Computed values

Sr3Fe4CrO12 (space group C2)
functional: r²SCAN+U
site magnetic moment (max.): 3.66 Bohr magnetons
J_s: 0.00 T
energy gain of the FM state over the most stable alternative spin configuration: -283 meV per magnetic atom

Ti2YKTe6 (space group P-31m)
functional: r²SCAN+rVV10
E_form: -1.07 eV per atom